Computed values

C$_{12}$H$_{12}$ClNO$_{3}$ in P$\bar{1}$, No. 2; r2SCAN+rVV10; bulk modulus K: 14 GPa
CsRbAu$_{2}$Hg$_{2}$ in P$\bar{3}$m1, No. 164; r²SCAN; ΔE$_{f}$: -0.3 eV/atom
Ca2Zn2Ge in C2/m; r²SCAN; shortest Zn–Ge distance: 2.59 Å; distance between nearest zinc atoms: 2.60 Å; shortest Ca–Ge distance: 3.00 Å
CaLaPt10 in Pmmm; r²SCAN (remark: metallic, and in good metals electrons carry most of the heat); bulk/shear modulus ratio: 2.46; longitudinal elastic wave velocity (v$_{l}$): 4.28 km s⁻¹; transverse wave speed c$_{T}$: 2.20 km s⁻¹; mean sound speed: 2.46 km s⁻¹; Debye characteristic temperature: 277 K; minimum lattice contribution to the thermal conductivity: 0.69 W m-1 K-1
FeSO$_{3}$ in R$\bar{3}$, No. 148; r2SCAN+U; C$_{11}$: 119 GPa; C$_{12}$: 55.8 GPa; C$_{13}$: 57.8 GPa; C$_{33}$: 108 GPa; C$_{44}$: 35.4 GPa; C$_{14}$: -11.1 GPa
rutile MnF$_{2}$; r2SCAN+U; bulk/shear modulus ratio: 3.18; longitudinal elastic wave velocity (v$_{l}$): 5.85 km s⁻¹; transverse wave speed c$_{T}$: 2.75 km s⁻¹; mean sound speed: 3.10 km s⁻¹; Debye characteristic temperature: 390 K; minimum lattice contribution to the thermal conductivity: 1.1 W m-1 K-1; vs measured: longitudinal speed of sound = 5.779 km/s (rutile, 300 K, Hill average of single-crystal constants, pulse ultrasonic), transverse speed of sound = 2.804 km/s (rutile, 298 K, isotropic Hill average from single-crystal elastic constants, resonance), Debye temperature = 397.6 K (rutile, 298 K, from elastic constants, from Hill average sound velocities at room temperature, resonance)
Cs$_{6}$H$_{5}$I in C2/m, No. 12; r2SCAN+rVV10; ΔE$_{f}$: -0.5 eV/atom
Sc$_{2}$CuGa$_{2}$ in P4/mbm, No. 127; r²SCAN; CIELAB lightness L*: 76; CIELAB a*: 0.00; CIELAB yellow-blue coordinate b*: -1; C*$_{ab}$: 1
Sr$_{5}$Au$_{3}$ in I4/mcm, No. 140; r²SCAN; Sr 4d PDOS at E$_{F}$ (states/eV/Sr atom): 0.58; Au 5d PDOS at E$_{F}$ (states/eV/Au atom): 0.039
TlFe$_{2}$Br$_{6}$Cl$_{2}$ in P$\bar{3}$, No. 147; r2SCAN+U+rVV10; site-resolved magnetic moment (Tl): -0.20 Bohr magnetons; site-resolved magnetic moment (Fe): 3.77 Bohr magnetons; site-resolved magnetic moment (Br): 0.06 Bohr magnetons; site-resolved magnetic moment (Cl): 0.19 Bohr magnetons
La4SnSb2Te in I-4m2; HSE; calculated band gap with SOC: 0.00 eV
Ca$_{2}$ZrSe$_{4}$ in Pbam, No. 55; r2SCAN+rVV10 shifted to the HSE06 gap; calculated offset of the absorption onset above the band gap: 0.40 eV; E$_{onset}$ (direct absorption, α = 10/μm): 2.80 eV; optical absorption coefficient for vertical transitions at a wavelength of 589 nm: 3.8 per μm; ideal PCE at 0.5 μm absorber thickness (direct transitions only): 20.0 %
IrGaAl in Pnma, No. 62; r²SCAN; average volume per atom: 15 Å³/atom
Mg$_{2}$Pt$_{4}$Cu$_{2}$B in I4/mmm, No. 139; r²SCAN; ΔE$_{f}$: -0.6 eV/atom
SrMgPdSi$_{2}$ in I$\bar{4}$m2, No. 119; r²SCAN; interband ε$_{2}$ averaged over 800–2500 nm: 19
PdRhTe$_{4}$ in P2/m, No. 10; r2SCAN+rVV10; D(E$_{F}$): 0.33 per eV per atom